Simulation summary

Within PBEsol on HSE06 geometries, interstitial Ta in beta-Si3N4 [P63/m] (charge +1, spin 1, about S6 symmetry, nucleus: Ta with 6 N at 2.40 to 2.41 Å, part of the defect and with the most spin) (remark: transition-metal guests' couplings missed their lab check; the orbital term is left out, and may be large; the isotropic part lacks core polarization) is found to have an axial component b of the ¹⁸¹Ta hyperfine tensor (A∥ = A_iso + 2b) of 9.41 MHz.

Within transition-state theory on ωB97M-V//r2SCAN+rVV10, aniline adsorbed on low-cristobalite SiO₂(101) carrying 4.9 surface-bound Cl per nm² (simulation cell cross-section 1.63 nm²) (remark: not checked against measurements) is found to have a base-10 logarithm of the rate constant for desorption of the intact molecule in s⁻¹ at 150 °C of 12.0 and a base-10 logarithm of the rate constant for desorption of the intact molecule in s⁻¹ at 250 °C of 12.8.

pseudomorphic Nb on Os(0001) was studied in rev-vdW-DF2 (remark: the same calculation in r2SCAN+rVV10 missed its lab check on wetting; the program warned about an electronic state), where its adsorption energy per atom of the first monolayer, free-atom reference (positive = exothermic) equals 7.45 eV.

the gas-phase dissociative electron attachment e⁻ + Ge(OH)(hfac) → Ge(OH)⁻ + hfac (hfac: hexafluoroacetylacetonato) was studied in ωB97M-V//ωB97X-D3(BJ) (remark: not checked against measurements), where its thermodynamic threshold (T = 0 K) equals 3.67 eV.

Within r2SCAN+rVV10, the band of the umbrella of CH3 bonded to C (mixed with the wag of CH2 bonded to C and N; one mode per cell) at the reacting site after the step Si-H* + Hf(NEtMe)4 → Si-NEtMe* + HfH(NEtMe)3 on Si(100)-(2×1), with one H on each dimer atom (1.2 nm² cell) (remark: not checked against measurements; this method's intensities are noisy on Si and Ge, and weak ones by twofold or more; the product may have lower forms) is found to have an IIR per cell (E ⊥ surface) of 16 km/mol.

the aqueous-phase reaction of H₃PO₄ with SiH(OSiH₃)₂–OSiH₃ (hydrogen silsesquioxane cluster model) that breaks the Si–O bond (3 additional explicit water molecules, 1 M etchant, associative mechanism) was studied in PBE0-D3(BJ)/SMD//B3LYP-D4 (remark: this method missed its lab check), where its ΔGRC relative to isolated reactants (T = 25 °C) equals 31.7 kJ mol⁻¹, its Gibbs free energy of the first transition state (Si-O bond formation) relative to the separated reactants at 25 °C equals 73.9 kJ mol⁻¹, its Gibbs energy of the addition intermediate at 25 °C measured from the isolated reactants equals 68.7 kJ mol⁻¹ and its Gibbs energy ΔG of the post-reactive complex relative to the reactants at infinite separation (25 °C) equals 21.6 kJ mol⁻¹.

Within HSE06 on r2SCAN geometries, Si (Fd-3m) with In on 3.12% of the Si sites (1.5×10²¹ cm⁻³) (periodic array of neutral dopants, at the undoped r2SCAN lattice, no spin-orbit coupling) (remark: this method missed its lab check) is found to have an optical mass m_opt of the pristine host in the rigid-band approximation (RBA) at equivalent hole doping of 0.394 m0 and an unscreened plasmon energy of the undoped host at matched hole density in the rigid-band approximation (RBA) of 2.33 eV.

Within PBEsol on r2SCAN+rVV10 geometries, substitutional Si_Hf defect at the (010) 180° domain wall of Pca2_1 HfO₂ (with the tetragonal pattern reversed and the polar layers in register, which is locally Pbca, at +1% biaxial strain across the polar axis, charge 0, defect at (0, 0, 0) of the non-polar parent's cell, one defect per 53 Å² of wall) (remark: not checked against measurements) is found to have a defect–wall interaction energy, with attraction counted as positive of -0.003 eV and an absolute energy difference between the two domains of 0.000 eV.

An O atom (bonded to 3 In and 1 Zn; 3.10 Å from the defect) at an O vacancy holding two H (charge +2; as one H on metal and a hydroxyl; the missing O was bonded to 2 In, 1 Ga and 1 Zn; nearest metals Ga at 1.7 Å, Zn at 2.0 Å, In at 2.6 Å, In at 2.9 Å and Ga at 3.1 Å) in low-density a-InGaZnO₄ (ρ = 5.53 g/cm³) was studied in DFT-r2SCAN (remark: not checked against measurements; a learned potential made the glass; without the cell's charged background, about 0.2 eV higher per unit of positive charge; with the core hole its sign may differ), where its initial-state O 1s binding energy relative to the average for oxygen in the defect-free film equals 0.01 eV and its initial-state O 1s core-level shift (CLS) from the same atom's binding energy in the pristine structure equals -0.04 eV.

NiP (nickel monophosphide) [Pbca] was studied in rev-vdW-DF2 (remark: not checked against measurements), where its harmonic formation enthalpy at 298 K relative to solid Ni and black P equals -0.457 eV per atom.

an isolated N⁰–Ta⁰ atom pair (lowest-energy electronic solution found, vs. two non-interacting atoms) was studied in scalar-relativistic MP2 (remark: not checked against measurements), where its interaction energy at a separation of 0.5 Å equals 758.2 eV and its interaction energy at a separation of 0.6 Å equals 416.9 eV.

A Zn atom (bonded to 5 O; 2.24 Å from the defect) at an O vacancy (charge +2; the missing O was bonded to 2 In and 1 Zn; nearest metals Zn at 2.2 Å, In at 2.3 Å, In at 2.7 Å, Zn at 3.2 Å and In at 3.3 Å) in amorphous oxide with a metal composition of In:Ga:Zn = 5:1:3 was studied in LAK on r2SCAN geometries (remark: such values missed their lab check; a learned potential made the glass), where its C_Q(⁶⁷Zn) equals -23.5 MHz.

TiN (titanium nitride) [Fm-3m] (uniaxial tension along [100] superimposed on a constant hydrostatic pressure of 4 GPa, other stress components relaxed, stress and strain relative to the hydrostatic state) was studied in DFT-r2SCAN (remark: past the first instability in r2SCAN), where its lowest phonon frequency at 10% tensile strain (small-supercell wavevectors, translational modes excluded, negative if imaginary) equals -2.26 THz and its lowest phonon frequency at 12.5% tensile strain (small-supercell wavevectors, translational modes excluded, negative if imaginary) equals -6.35 THz.

Within LAK + Boltzmann transport with a constant mean free path, HfPdGa [P-62c] (r2SCAN-relaxed structure) (remark: not checked against measurements) is found to have a transverse orbital magnetoresistance Δρ/ρ at Bλ = 100 T nm (averaged over three axes) of 2.1 %, a transverse orbital magnetoresistance Δρ/ρ at Bλ = 1000 T nm (averaged over three axes) of 55 %, a longitudinal orbital MR ratio [ρ(B) − ρ(0)]/ρ(0) at Bℓ = 100 T nm, three-axis mean of 1.0 % and a longitudinal orbital MR ratio [ρ(B) − ρ(0)]/ρ(0) at Bℓ = 1000 T nm, three-axis mean of 26 %.

Within transition-state theory on HSE06-D3(BJ)//r2SCAN+rVV10, the reaction O-H* + HfCpCl3 → O-HfCl3* + CpH (HfCpCl3 = trichloro(cyclopentadienyl)hafnium) on amorphous MoO3 with 4.1 OH per nm² (a model of molybdenum's native oxide) (1.46 nm² cell, gas at 10 Pa) (remark: r2SCAN+rVV10 missed its lab check on sticking probabilities; one patch of a glass that a learned potential made; with estimated vibrations) is found to have a log₁₀ of the net reaction rate per surface site (s⁻¹) at 150 °C, side reactions ignored of -8.0, a log₁₀ of the net reaction rate per surface site (s⁻¹) at 250 °C, side reactions ignored of -6.8, a log₁₀ of the net reaction rate per surface site (s⁻¹) at 350 °C, side reactions ignored of -6.0 and a log₁₀ of the net reaction rate per surface site (s⁻¹) at 450 °C, side reactions ignored of -5.4.

Within PBEsol with spin–orbit coupling + Landauer transport, the (20-21) twin boundary in WC-type WC (remark: the same calculation in r2SCAN missed its lab check on pure metals' clean boundaries) is found to have a resistance–area product (RA) of 10.7 fΩ m², a mean electron reflection probability of 74.9 % and a Landauer G/A of 0.06976 ×10¹⁵ S/m².

the gas-phase reaction SiH3(NiPr2) + NH3 → SiH2(NH2)(NiPr2) + H2 was studied in transition-state theory on CCSD(T)//PBE0-D3(BJ) (remark: not checked against measurements; the barrier from the reactants' complex may be much higher), where its base-10 logarithm of the per-molecule reaction rate in s⁻¹ at 200 °C and p(co-reactant) = 100 Pa equals -16.2, its base-10 logarithm of the per-molecule reaction rate in s⁻¹ at 300 °C and p(co-reactant) = 100 Pa equals -13.1 and its base-10 logarithm of the per-molecule reaction rate in s⁻¹ at 400 °C and p(co-reactant) = 100 Pa equals -10.8.

Within PBE0-D3(BJ), the gas-phase reaction Mg(acac)2(py) → Mg(acac)2 + pyridine (acac: acetylacetonato, py: pyridine) is found to have a Mg-N bond distance to the departing ligand in the reactant complex of 2.200 Å, a sum of Wiberg-Mayer bond orders to the leaving ligand of 0.14, a relaxed force constant of the cleaved bond, before cleavage of 69 N/m, a q_Bader(LG), reactant (LG = leaving group) of 0.02 e and an unrelaxed electronic dissociation energy of 115 kJ mol⁻¹.

(B, Ta) co-doped rutile TiO₂ with 1 B and 1 Ta on Ti sites in 8 formula units (lowest in energy of the arrangements tried, relaxed to σij = 0, P1 space group, indexed on the ideal rutile cell with a ≤ b) was studied in DFT (LDA) (remark: not checked against measurements), where its a equals 4.563 Å, its b lattice parameter equals 4.660 Å, its lattice constant c equals 2.894 Å, its unit-cell volume per formula unit (V/Z) equals 30.76 Å³ and its maximum deviation from 90° of the angles between lattice vectors equals 0.3 °.

Within DFT-HSE06, a nearest-neighbor Oᵢ–Fᵢ pair in zinc-blende SiGe (chemically ordered alloy, most stable configuration at every charge state) (remark: not checked against measurements) is found to have a thermodynamic transition level ε(+1/-1) relative to the valence band maximum at a hydrostatic volumetric strain of -1.5% of 0.409 eV, a thermodynamic transition level ε(+1/-1) relative to the valence band maximum at a hydrostatic volumetric strain of +1.5% of 0.472 eV, a charge transition level ε(+1/-1) relative to the VBM at -2% biaxial strain in the (001) plane, most favorable defect orientation of 0.301 eV, a charge transition level ε(+1/-1) relative to the VBM at +2% biaxial strain in the (001) plane, most favorable defect orientation of 0.326 eV, a thermodynamic transition level (+1/-1) relative to the valence band maximum, uniaxial stress along [110] giving -1% strain, energetically preferred orientation of 0.358 eV and a thermodynamic transition level (+1/-1) relative to the valence band maximum, uniaxial stress along [110] giving +1% strain, energetically preferred orientation of 0.410 eV.

Within DFT-HSE06, As on N's site in GaAl7N8 [Cm] (an ordered alloy, on the 2a site with 3 Al + 1 Ga neighbours at a mean 1.91 Å) (remark: a further charge may be stable) is found to have a lower end of the stable charge-state range of 0.00 e.

Within DD-r2SCAN, Ge on Al's site next to interstitial H in α-Al2O3 [R-3c] (in its lowest form at each charge) (remark: not checked against measurements) is found to have an acceptor ionization energy (-1/0) of 7.09 eV, a rate of change with pressure of ET − EV for the (0/-1) level of 38 meV/GPa and a rate of change with pressure of EC − ET for the (0/-1) level of 12 meV/GPa.

Within PBEsol + Boltzmann transport with a constant relaxation time, B2 ScRu (r2SCAN-relaxed structure) (remark: the same calculation in r2SCAN missed its lab check on Hall coefficients for a constant mean free path) is found to have an initial slope dρ_H/dB of the ordinary Hall resistivity at 295 K (negative if electron-like) of 0.458 ×10⁻¹⁰ m³/C.

Si_{Hf} in zircon-type hafnium silicate (charge +1, spin 1/2, about C1 symmetry, nucleus: O with 1 Si at 1.57 Å and 1 Hf at 2.05 Å, 2.57 Å from the atom with the most spin) was studied in DFT-HSE06 (remark: a lower, rearranged state exists), where its p-projected spin magnetization within the atom's PAW sphere equals 0.084 electrons.

gaseous SiMe3(iPr-amd) (iPr-amd: N,N'-diisopropylacetamidinato) was studied in PBE0-D3(BJ), where its shortest Si-C bond in the coordination sphere of the central atom equals 1.871 Å, its max. Si-C bond length (central atom to ligand) equals 1.885 Å, its shortest Si-N bond in the coordination sphere of the central atom equals 1.792 Å, its max. Si-N bond length (central atom to ligand) equals 2.658 Å, its IAO charge on the central Si equals 1.26 e and its Bader charge of the central Si atom equals 2.91 e.

Within HSE06 ΔSCF on r2SCAN geometries, a metal with a share of the trapped electrons at an O vacancy (charge 0) in amorphous oxide with a metal composition of In:Ga:Zn = 3:1:2 (remark: not checked against measurements; a learned potential made the glass; some sites may ionize in a larger cell; some sites include a lasting rearrangement of the glass) is found to have an avg. ΔBE(In 3d) (21 In sites, vs. mean In BE of the defect-free film) of -0.45 eV, a minimum In 3d core-level binding-energy shift over 21 In sites (relative to the In mean in the defect-free film) of -0.86 eV, an In 3d chemical shift with respect to the average In 3d binding energy in the defect-free film, highest of 21 sites where that atom is indium of 0.02 eV, a 1σ spread of the In 3d core-level binding-energy shift over 21 sites where that atom is In of 0.25 eV, an In 3d BE shift vs. the defect-free film's In mean (average of the 5 sites with 3 O as bonded neighbors) of -0.50 eV and an In 3d BE shift vs. the defect-free film's In mean (average of the 9 sites with 4 O as bonded neighbors) of -0.45 eV.

HfCp2Cl2 adsorbed on amorphous HfO2 with 6.7 OH per nm² (associative (non-dissociative) adsorption at 0.84 nm⁻²) was studied in r2SCAN+rVV10 (remark: one small patch, and a learned potential made the glass), where its surface deformation energy equals 0.09 eV, its deformation energy of the adsorbate equals 0.03 eV, its interaction energy of the deformed adsorbate and surface equals -1.44 eV and its nonlocal correlation contribution to the adsorption energy (dispersion) equals -0.72 eV.

The reaction RuCp2 → Ru(C5H5)* + C5H5* (RuCp2 = bis(cyclopentadienyl)ruthenium) on bare tungsten(110) (simulation cell cross-section 1.13 nm²) was studied in rev-vdW-DF2//r2SCAN+rVV10 (remark: not checked against measurements), where its reaction energy with the products still adsorbed, referenced to the separated reactants equals -4.39 eV.

MoO₂Cl₂(a) → MoO₂Cl(a) + Cl(a) on the Si-terminated (110) face of Mo₃Si was studied in r2SCAN+rVV10//rev-vdW-DF2 (remark: the same calculation in rev-vdW-DF2 missed its lab check; it probably has a faster way to split), where its Ea from the adsorbed reactant equals 0.30 eV and its apparent activation barrier, referenced to the gas-phase reactant equals -2.89 eV.

Within DFT-r2SCAN, Cl trapped at a vacancy of N in TaN [P-62m] (Cl next to 5 Ta and 4 N) is found to have a Cl LVM energy (lowest of 3 modes, fixed host) of 47 meV, an intermediate ħω of the three localized Cl modes in a rigid host lattice of 51 meV and a highest vibrational mode energy ħω of Cl (host atoms fixed) of 57 meV.

a freestanding (101)-oriented Hf₀.₅Zr₀.₅O₂ thin film 6 cation layers thick, cut from the ferroelectric orthorhombic Pca2_1 phase (polar c axis, alternating Hf/Zr planes, (1×2) surface cell, 1 O²⁻ added to the positive face and as many removed from the negative face per 74 Å²) was studied in HSE06 on r2SCAN+rVV10 geometries (remark: not checked against measurements; the k-mesh can miss a band edge), where its ionization potential of the positively poled surface equals 7.45 eV, its IP (P⁻ surface) equals 6.80 eV, its χ (P⁺ surface) equals 2.48 eV, its depth of the conduction band minimum below the vacuum level of the negative polar face equals 1.82 eV and its computed VBM–CBM gap (counting any surface states) equals 4.98 eV.

The etch reaction 1/2 In2O3(s) + 3 HCOOH(g) → In(HCOO)3(g) + 1.5 H2O(g) of bulk solid In₂O₃ [Ia-3] was studied in RPBE//r2SCAN+rVV10 (remark: only r2SCAN+rVV10 has a lab check's verdict), where its overall ΔE per removed atom equals -0.40 eV.